DFT results

When Ruddlesden-Popper Sr2SnO4 in I4/mmm (-0.5% biaxial strain in the (001) plane) is calculated with PBEsol+D3, the hole effective mass (harmonic mean over directions) is 1.311 m_0.

When Sn3MgO4 in P4mm is calculated with DFT-LDA, the hole effective mass (harmonic mean over directions) is 0.985 m_0.

We ran DFT (r2SCAN) on La₅YO₉ in P3m1 (remark: doubtful) and found that its hole effective mass (harmonic mean over directions) is 4.617 m_0.

When HfTiSn₂O₈ in P3m1 (+0.5% strain applied along the [0001] axis) is calculated with DFT (PBE) (remark: doubtful), the hole effective mass (harmonic mean over directions) is 3.836 m_0.

We ran PBE+D3(BJ) on gamma-P3N5 in Imm2 (-2.4% biaxial strain in the (001) plane) and found that its hole effective mass (harmonic mean over directions) is 0.954 m_0.

When BN in P6̄m2 is calculated with rev-vdW-DF2 (remark: doubtful), the hole effective mass (harmonic mean over directions) is 0.922 m_0.

We ran PBE+D3(BJ) on W3MoSe6Te2 in Pmm2 (remark: doubtful) and found that its hole effective mass (harmonic mean over directions) is 1.044 m_0.

We ran AM05 on Pb₃ZnSeTe₃ in R3m and found that its hole effective mass (harmonic mean over directions) is 0.518 m_0.

When TlCl in Cmcm (under biaxial strain of +0.5% in the (100) plane) is calculated with DFT (PBE), the hole effective mass (harmonic mean over directions) is 0.467 m_0. When unstrained TlCl (CsCl structure, Pm-3m) is measured, the hole mass is 0.98 m_e (along perpendicular, polaron mass, X point).

We ran DFT (r2SCAN) on CaTiO₃ in Imma (remark: doubtful) and found that its hole effective mass (harmonic mean over directions) is 1.893 m_0.

We ran revTPSS on SnZnO2 in P4mm and found that its hole effective mass (harmonic mean over directions) is 0.843 m_0.

We ran DFT (PBE) on Sn3GeSi2N8 in Pm (+2% biaxial strain in the (001) plane) (remark: doubtful) and found that its hole effective mass (harmonic mean over directions) is 2.071 m_0.

When Sr2ScNbO6 in Pmm2 is calculated with DFT (PBE) (remark: doubtful), the hole effective mass (harmonic mean over directions) is 1.528 m_0.

When Ba₃S₂Se in P6̄m2 is calculated with DFT-LDA, the hole effective mass (harmonic mean over directions) is 1.729 m_0.

We ran GFN1-xTB (tight binding) on GeSi5N8 in Pm (-4.5% biaxial strain in the (001) plane, other dimensions held) and found that its hole effective mass (harmonic mean over directions) is 2.132 m_0, its ΔE vs. the undeformed cell is 68.00 meV/atom and its mean biaxial stress (tension positive) is -22.63 GPa.

We ran DFT (PBE) on Ba₂SrSi₆N₂O₁₂ in P3 (pressure: 6 GPa) and found that its hole effective mass (harmonic mean over directions) is 1.963 m_0.

We ran DFT (r2SCAN) on TiSi3O8 in P3m1 (+3% biaxial strain in the (10-10) plane) and found that its hole effective mass (harmonic mean over directions) is 1.444 m_0 and its mean biaxial stress (tension positive) is 5.945 GPa.

When a sheet of CrMoO₆ is calculated with LDA+U, the hole effective mass (harmonic mean over directions) is 1.057 m_0.

We ran DFT (PBEsol) on In₂Ga₅AlN₈ in Cm (under biaxial strain of +3% in the (100) plane) and found that its hole effective mass (harmonic mean over directions) is 0.368 m_0, its ΔE vs. the undeformed cell is 23.16 meV/atom and its mean biaxial stress (tension positive) is 9.794 GPa.

When wurtzite MgTe in P6₃mc (under biaxial strain of -1.5% in the (101̄0) plane) is calculated with DFT (PBE), the hole effective mass (harmonic mean over directions) is 0.456 m_0, the ΔE vs. the undeformed cell is 2.521 meV/atom and the mean biaxial stress (tension positive) is -0.772 GPa.

When Ba₂LiScO₄ in P4/mmm (under biaxial strain of +0.5% in the (001) plane) is calculated with RPBE, the hole effective mass (harmonic mean over directions) is 0.991 m_0.

When HgGa₂S₄ in Aem2 is calculated with DFT (r2SCAN) (remark: doubtful), the hole effective mass (harmonic mean over directions) is 0.934 m_0.

We ran DFT (PBE) on W₂TeO₉ in Cmmm (remark: doubtful) and found that its hole effective mass (harmonic mean over directions) is 1.724 m_0.

When K₂TaAsO₆ in Fm3̄m is calculated with DFT-LDA (remark: doubtful), the hole effective mass (harmonic mean over directions) is 1.329 m_0.